amorphous In-Zn-O with In:Zn = 1:3, O atom (bonded to 1 In and 3 Zn; 2.82 Å from the defect) at an O vacancy (charge 0; the missing O was bonded to 2 In and 2 Zn; nearest metals In at 1.7 Å, Zn at 2.3 Å, In at 2.5 Å, Zn at 2.6 Å and Zn at 3.1 Å) by LAK on r²SCAN geometries (remark: such values missed their lab check; a learned potential made the glass; it may ionize in a larger cell; includes a lasting rearrangement of the glass) -> quadrupole coupling C_Q of ¹⁷O 1.80 MHz
amorphous In-Zn-O with In:Zn = 1:1, O atom (bonded to 2 In and 3 Zn at 1.93 to 2.55 Å), pristine structure from quench run 4 by HSE06 on r²SCAN geometries (remark: such values missed their lab check; a learned potential made the glass) -> quadrupole coupling C_Q of ¹⁷O -2.74 MHz
In2O3 (amorphous), O atom (bonded to 4 In; 3.10 Å from the defect) at interstitial H (charge -1; as a hydroxyl; nearest metals In at 2.6 Å, In at 2.7 Å, In at 2.7 Å, In at 2.8 Å and In at 2.9 Å) by DFT (r2SCAN) (remark: such values missed their lab check; a learned potential made the glass; it may ionize in a larger cell; metals trap two of the electrons, and in HSE06 such forms are almost never as stable as charge +1) -> quadrupole coupling C_Q of ¹⁷O 3.33 MHz, field-gradient asymmetry η 0.52
amorphous InGaZnO4, O atom (bonded to 2 In and 1 Ga; 1.93 Å from the defect) at interstitial H (charge -1; as a hydroxyl; nearest metals In at 2.6 Å, Zn at 2.6 Å, Ga at 2.7 Å, Ga at 2.8 Å and In at 3.0 Å) by HSE06 on r²SCAN geometries (remark: such values missed their lab check; a learned potential made the glass; metals trap two of the electrons, and in HSE06 such forms are almost never as stable as charge +1; includes a lasting rearrangement of the glass; the sign means little, as η is near 1) -> quadrupole coupling C_Q of ¹⁷O 3.98 MHz
amorphous oxide with a metal composition of In:Ga:Zn = 4:2:3, O atom (bonded to 1 In, 1 Ga and 2 Zn at 1.86 to 2.13 Å), pristine structure from quench run 6 by DFT (r2SCAN) (remark: such values missed their lab check; a learned potential made the glass; the sign means little, as η is near 1) -> quadrupole coupling C_Q of ¹⁷O 2.51 MHz, field-gradient asymmetry η 0.96
amorphous In-Ga-Zn oxide (In:Ga:Zn = 10:1:1), O atom (bonded to 4 In; 2.49 Å from the defect) at an O vacancy (charge +2; the missing O was bonded to 3 In; nearest metals In at 2.1 Å, In at 2.3 Å, In at 2.5 Å, In at 2.9 Å and In at 3.4 Å) by LAK on r²SCAN geometries (remark: such values missed their lab check; a learned potential made the glass; the sign means little, as η is near 1) -> quadrupole coupling C_Q of ¹⁷O -1.37 MHz
amorphous Ga-Zn-O with Ga:Zn = 1:2, O atom (bonded to 1 Ga and 2 Zn at 1.84 to 1.94 Å), pristine structure from quench run 2 by LAK on r²SCAN geometries (remark: such values missed their lab check; a learned potential made the glass) -> quadrupole coupling C_Q of ¹⁷O 5.55 MHz
amorphous oxide with a metal composition of In:Ga:Zn = 1:3:2, O atom (bonded to 2 Ga and 1 Zn; 3.87 Å from the defect) at interstitial H (charge -1; as a hydroxyl; nearest metals Ga at 2.4 Å, In at 2.7 Å, In at 2.8 Å, Ga at 3.1 Å and Zn at 3.4 Å) by DFT (r2SCAN) (remark: such values missed their lab check; a learned potential made the glass; metals trap two of the electrons, and in HSE06 such forms are almost never as stable as charge +1) -> quadrupole coupling C_Q of ¹⁷O 4.93 MHz, field-gradient asymmetry η 0.38